{"formula": "metathesis reaction IrF6 + SiCl4 → IrClF5 + SiCl3F in the gas phase", "xc": "CCSD(T)//ωB97X-D3(BJ)", "remark": "not checked against measurements; strong spin-orbit coupling is left out", "enthalpy of reaction at 298 K [kJ/mol]": -95.2}
{"formula": "gas-phase reaction Al(C2H5)2(hfac) → AlH(C2H5)(hfac) + C2H4", "case": "hfac: hexafluoroacetylacetonate", "xc": "PBE0-D3(BJ)", "remark": "not checked against measurements", "reaction enthalpy at 298 K [kJ/mol]": 138.6, "ΔrS at 298 K, 1 bar [J/(mol K)]": 159}
{"formula": "gas-phase reaction Pb(NMe2)4 → PbH(NMe2)3 + MeN=CH2", "xc": "CCSD(T)//PBE0-D3(BJ)", "remark": "not checked against measurements", "reaction enthalpy at 298 K [kJ/mol]": 72.2}
{"formula": "gas-phase ligand exchange Pt(CH3)3Cp + SiH2Cl2 → Pt(CH3)2CpCl + SiH2ClCH3", "xc": "ωB97M-V//ωB97X-D3(BJ)", "remark": "not checked against measurements", "enthalpy of reaction at 298 K [kJ/mol]": 16.9, "Gibbs free energy of reaction at 100 °C and 1 bar [kJ/mol]": 21.2, "Gibbs free energy of reaction at 200 °C and 1 bar [kJ/mol]": 22.0, "Gibbs free energy of reaction at 300 °C and 1 bar [kJ/mol]": 22.6, "Gibbs free energy of reaction at 400 °C and 1 bar [kJ/mol]": 23.3}